DFT results

r2SCAN+D4+SOC predicts that Cu2CdSiS2Se2 (space group C2) has a mh* (harmonic average over directions) of 0.424 m₀. N12 gives triclinic SnGe2C3Si2 (space group #1) ((001) biaxial strain, ε = +2.4%) a volume per atom of 14.3 Å³/atom. LAK gives tetragonal Hf2ZrMoO8 (space group #111) a theoretical bandgap of 2.07 eV. PBEsol predicts that orthorhombic MoGaO4 (space group #65) has a volume per atom of 10.4 Å³/atom. PBEsol gives UPd2Si2 (space group I4/mmm) (+1.2% biaxial strain in the (001) plane) a magnetic moment per atom of 0.00 μB per atom. WC gives Sc2Co3Si (space group P63/mmc) a near-Fermi-level density of states (DOS, window half-width ≈ 0.4 eV) of 0.973 states/eV per atom. MACE-MPA-0 (machine-learned potential) predicts that orthorhombic AgCu4NiSn2 (space group #25) has a lowest zone-center optical phonon frequency (negative if imaginary) of 65.22 cm^-1. WC predicts that trigonal Ti2Si2CrC5 (space group #156) has a magnetic moment per atom of 0.19 μB per atom.